DFT results

With r²SCAN, we obtain for a (001) slab of tetragonal LaOF (top layer half a layer of F, then La) a displacement of surface fluorine atoms away from the middle of the slab of -0.29 Å.
With r²SCAN, we obtain for a (20-1) slab of La2Y3Pd2 intermetallic in No. 12 (top layer La, then Y) a displacement of surface lanthanum atoms away from the middle of the slab of -0.31 Å.